With EAM (force field), we obtain for tetragonal Pt8Co [I4/mmm] an incompressibility of 288 GPa.

Calculations on tetragonal InMg3Sr8Ba4 [I4mm] with PBEsol yield an incompressibility of 15 GPa.

Calculations on Zr4Zn2In5 [P2/m] with HSE06 yield an incompressibility of 97 GPa.

With PBEsol, we obtain for rhombohedral Zn9Ca2Sr [R-3m] an incompressibility of 60 GPa.

With PBEsol, we obtain for LaY3Cu4S4Te4 [P1] an incompressibility of 73 GPa.

With MACE-MPA-0 (machine-learned potential), we obtain for SrRuAgP [P4/nmm] an incompressibility of 59 GPa.

Calculations on tetragonal Ir8ReMn [P4/m] with MACE-MPA-0 (machine-learned potential) yield an incompressibility of 340 GPa.

Calculations on tetragonal Mn2WMoV12 [I4/mmm] with PET-OMat-S (machine-learned potential) yield an incompressibility of 198 GPa.

Calculations on tetragonal Al5Mn2Sc [I4/mmm] with PBEsol yield an incompressibility of 114 GPa.

Calculations on trigonal Sc2BaS3 [P-3m1] with optB88-vdW yield an incompressibility of 77 GPa.

With Stillinger-Weber (force field), we obtain for orthorhombic Zn3S2Te [Imm2] an incompressibility of 88 GPa.

Calculations on tetragonal Co4Fe5 [I4/mmm] with EAM (force field) yield an incompressibility of 186 GPa.